Crystal  System  Method  Remark  Result
dissociative attachment of a free electron to IrClBr3 (gas phase, products IrBr3⁻ and Cl)  -  r2SCAN-D4//ωB97X-D3(BJ)  not checked against measurements; a ground state's spin is unsure  thermodynamic energy threshold E_thr at 0 K -0.61 eV
wurtzite BeO  beryllium-site phosphorus, +3 charge state, excluding phonon scattering by free carriers, isotropic average  HSE06 (partly with r2SCAN force constants) + T-matrix and Boltzmann transport  the same calculation in r2SCAN missed its lab check on dopants that give free carriers; the defect's scattering is probably a little low; from a small supercell, whose images affect the defect strongly; the force constants are rough  critical defect density n_c for a 10% loss of lattice thermal conductivity (LTC) at 300 K 4.6e+18 cm⁻³; critical defect density n_c for a 50% loss of lattice thermal conductivity (LTC) at 300 K 5.5e+19 cm⁻³
homogeneous gas-phase silylation step AlCl3 + SiH4 → Al(SiH3)Cl2 + HCl  -  CCSD(T)//ωB97X-D3(BJ)  not checked against measurements  Δ_rH(298 K) 141.8 kJ/mol
gas-phase ligand-exchange reaction CuCl + AlH(CH3)2 → CuH + Al(CH3)2Cl  -  ωB97M-V//ωB97X-D3(BJ)  not checked against measurements  Δ_rH(298 K) -52.1 kJ/mol; reaction Gibbs free energy (T = 100 °C, p = 1 bar) -48.7 kJ/mol; reaction Gibbs free energy (T = 200 °C, p = 1 bar) -47.8 kJ/mol; reaction Gibbs free energy (T = 300 °C, p = 1 bar) -46.9 kJ/mol; reaction Gibbs free energy (T = 400 °C, p = 1 bar) -46.0 kJ/mol